Formula; System; Functional; Remark; Position of the +2/+1 charge transition level relative to the valence-band maximum of 4H-SiC [eV]
oxygen monovacancy in the near-interface region of nitrogen-incorporated SiO₂ on the 4H-SiC polar faces; SiO₂/C-face 4H-SiC(0001̄) after nitridation, within the amorphous SiO₂ layer 2.3 Å from interface 2, bonded neighbors of the site: 2 Si; HISS; "one site in one model; a metastable level in HSE06; not converged with the cell's size; the same calculation in HSE06 missed its lab check"; 1.73